Computed values

B2GP-PLYP-D3(BJ)//ωB97X-D3(BJ) gives the gas-phase dissociative ionization e⁻ + Rh(iPr-amd) → Rh⁺ + iPr-amd + 2 e⁻ (iPr-amd: N,N'-diisopropylacetamidinato) (remark: not checked against measurements; a ground state's spin is unsure; an atom's spin-orbit lowering may be too small) a thermochemical onset at 0 K of 10.55 eV. DFT-r2SCAN predicts that a Ga atom (neighbours O at 1.83, 1.86 and 1.96 Å; H at 2.20 Å; nearest metal Ga at 3.01 Å; 1.87 Å from the defect) with the most spin in its sphere at an O vacancy holding two H (charge +1; as H2; the missing O was bonded to 3 Ga; nearest metals Ga at 1.9 Å, Ga at 2.4 Å, Ga at 2.8 Å, Ga at 3.0 Å and Ga at 3.2 Å) in a-InGaZnO (In:Ga:Zn = 1:4:1) (remark: not checked against measurements; a learned potential made the glass; this method's Ga and In couplings were 30 to 70% too small in two measured radicals; the isotropic part lacks core polarization; this form is never the stable one in HSE06) has a ⁶⁹Ga isotropic hyperfine coupling constant of 3440 MHz, a principal ⁶⁹Ga hyperfine coupling constant of smallest magnitude of 3358 MHz, an intermediate-magnitude principal value of the ⁶⁹Ga hyperfine tensor of 3359 MHz and a principal ⁶⁹Ga hyperfine coupling constant of largest magnitude of 3602 MHz. r2SCAN ΔSCF on r2SCAN+rVV10 geometries predicts that a surface O atom (bonded to 2 Zn, and to Zr of the adsorbate; accepting an H bond from O; 1.7 Å below the adsorbate-free surface's top heavy atom) beside intact adsorbed ZrCl4 on amorphous InGaZnO$_{4}$ with a surface OH density of 6.9 nm⁻² (coverage = 0.86/nm2) (remark: its lab check passed, but had no case like this; one small patch, and a learned potential made the glass; the surface is metastable, as it has a lower form; a bond of the surface opens) has an E$_{B}$(O 1s) (adsorbate-free surface E$_{vac}$ = 0, calibrated to one experimental line) of 534.58 eV, a ΔBE(O 1s) vs. the substrate peak of 0.04 eV, an initial-state component of the O 1s binding energy shift with respect to the substrate line of -0.07 eV and a final-state (screening) contribution to the O 1s binding energy shift from the substrate line of 0.11 eV. DFT-PBEsol predicts that a single Rh adatom on the Al-terminated surface of the CsCl-type RhAl(100) slab (most stable bulk-truncated termination) (remark: the same calculation in r2SCAN missed its lab check on pure metals' adatoms; this ideal face wouldn't be stable in equilibrium) has a saddle-point energy for migration relative to the initial site of 1.08 eV. DFT-HSE06 gives an O vacancy (charge +1; the missing O was bonded to 3 In and 1 Ga; nearest metals Ga at 1.7 Å, In at 1.9 Å, In at 2.4 Å, In at 3.2 Å and Ga at 3.4 Å) in amorphous In-Ga oxide (In:Ga = 3:1) (remark: not checked against measurements; a learned potential made the glass; it may ionize in a larger cell) an E(q) − [E(q+1) + E(q−1)]/2 (positive means charge state q is never stable) of 1.51 eV. DFT-r2SCAN gives an O atom (bonded to 2 Ga and 2 Zn; 3.77 Å from the defect) at interstitial H (charge +1; as a hydroxyl; nearest metals Ga at 2.5 Å, Ga at 2.5 Å, In at 2.6 Å, Ga at 2.9 Å and Ga at 3.3 Å) in a-InGaZnO (In:Ga:Zn = 1:2:1) (remark: not checked against measurements; a learned potential made the glass; without the cell's charged background, about 0.2 eV higher per unit of positive charge; with the core hole its sign may differ) an O 1s binding energy shift in the initial-state approximation, relative to the O mean in the pristine film of -0.01 eV and an initial-state ΔBE(O 1s) vs. the same atom without the defect of 0.35 eV. r2SCAN (VASP) predicts that Si-site Pb at the (111) ESF in cubic Si [#227] (charge state 0) has a lead Bader net charge at the nearest site to the fault plane of -0.1 e, a distance from Pb on the site closest to the fault plane to its nearest Si neighbor of 2.569 Å, a Pb off-site displacement (site nearest the fault plane) of 0.00 Å, a net atomic charge of Pb from Bader analysis, far from the fault of -0.2 e, a smallest lead–silicon separation well away from the fault of 2.575 Å and an off-center displacement of Pb far from the fault of 0.00 Å. ωB97M-V/C-PCM//B3LYP-D4 predicts that the Si-N bond-breaking reaction between the SiON model cluster Si(NHSiH$_{3}$)(OSiH$_{3}$)(OH)-NHSiH$_{3}$ and water in aqueous solution (alternative associative route rather than the lowest found, in neat water with 3 additional explicit waters) (remark: this method missed its lab check; ωB97M-V's Si-N barriers are far below those from measured etch rates) has an overall free-energy barrier ΔG‡ (25 °C, largest climb from the reactants or any earlier minimum) of 94.4 kJ/mol.